Formula & Symmetry & System & Functional & Remark & Electron effective mass [m0] & experiment \\
\hline
Ga2AlAs3 (gallium aluminum arsenide) & Imm2, no. 44 & - & PBEsol+D3(BJ) & - & 0.06 & - \\
Li2ZrWO6 (lithium zirconium tungsten oxide) & R3, no. 146 & (0001) in-plane biaxial strain of -1.5% & PBEsol & doubtful: the result may have an error that comes from the set-up or the analysis & 3.07 & - \\
tetragonal barium titanate & - & uniaxially strained by +1% along [100] & optB86b-vdW & - & 0.63 & BaTiO3 (P4mm): electron mass = 6.5 m_e (n-type) \\
MgB2Cl8 & P-3m1, no. 164 & in the MgB2Br8 lattice & PBE+D3(BJ) & doubtful & 0.81 & - \\
ordered Zr0.5Hf0.5O2 & I-4m2, no. 119 & (001) in-plane biaxial strain of +3% & optB88-vdW & - & 0.62 & - \\
CdHgSnS4 (cadmium mercury tin sulfide) & I-4, no. 82 & - & GLLB-SC & - & 0.19 & - \\
Sc3Al2GaN6 & Pmm2 & on the lattice of Sc3Al2InN6 & PBEsol & - & 0.37 & - \\
tetragonal zirconia & - & - & mBJ & - & 1.01 & - \\
Ge2PBr & - & free-standing 2D crystal, under an in-plane biaxial strain of +2% & r2SCAN & - & 0.18 & - \\
BaCaZr2O6 (barium calcium zirconium oxide) & Imm2, no. 44 & in the BaCaTi2O6 lattice & RPBE & - & 0.91 & - \\
silicon tetrafluoride & I4/mmm, no. 139 & under 2 GPa & PBE+D3(BJ) & - & 0.63 & - \\
GeSi11 & Cm & - & optB88-vdW & doubtful & 0.27 & - \\
ordered Bi2S1.5Te1.5 & R3m, no. 160 & - & PBE+D3(BJ) & doubtful: the gap is so narrow that the bands may be inverted & 0.23 & - \\
Ba3Hf2SnO9 (barium hafnium tin oxide) & P4/mmm, no. 123 & - & r2SCAN & - & 0.46 & - \\
Ge5SiP6 & - & free-standing 2D crystal, under an in-plane biaxial strain of +2.4% & PBE & - & 0.26 & - \\
TiSi3O8 & R-3m, no. 166 & (11-20) in-plane biaxial strain of -1.5% & PBEsol & doubtful & 3.66 & - \\
In2Ga2P3As & Pmm2, no. 25 & uniaxially strained by +1% along [100] & LDA & - & 0.05 & - \\
MgZn3Se2Te2 & P3m1, no. 156 & - & AM05 & - & 0.13 & - \\
lithium tetrafluoroborate & Cmcm, no. 63 & - & RPBE & - & 0.73 & - \\
ordered Mg0.25Zn0.75S & Pmm2, no. 25 & (001) in-plane biaxial strain of +2% & LDA & - & 0.18 & - \\
CuAu-ordered Ga0.5Al0.5N & - & - & LDA & - & 0.27 & - \\
BaSrZr2O6 (barium strontium zirconium oxide) & Amm2, no. 38 & uniaxially strained by +2.4% along [001] & r2SCAN & - & 0.54 & - \\
ordered Ge0.5Si0.5O2 & I-4m2, no. 119 & in the SnSiO4 lattice & mBJ & - & 0.34 & - \\
Ga3AlB2N6 & P-6m2, no. 187 & - & r2SCAN+D3(BJ) & - & 0.36 & - \\